{"formula": "tetragonal Al2 La1 Pd2", "sg": "P4/nmm", "case": "(001) in-plane biaxial strain of +1.5%", "xc": "PET-OMAD-S (machine-learned potential)", "energy relative to the unstrained cell [meV/atom]": 2.130, "mean in-plane stress, positive in tension [GPa]": 0.934}
{"formula": "rhombohedral Ag3 Bi1 In1 Sn1", "sg": "R3", "xc": "DFT (PBEsol)", "volume [Å³/atom]": 21.7}
{"formula": "monoclinic Ag2 Al2 S1 Te3", "sg": "Pc", "case": "P1 ordering, 42% unlike pairs", "xc": "vdW-DF3-opt1", "remark": "doubtful: it includes the strain energy of another functional's geometry", "energy relative to the C2 order [meV/atom]": 8.740}
{"formula": "Cu2CdHfSe4", "sg": "I-42m", "case": "-1% uniaxial strain along [001]", "xc": "MACE-MPA-0 (machine-learned potential)", "volume [Å³/atom]": 25.1}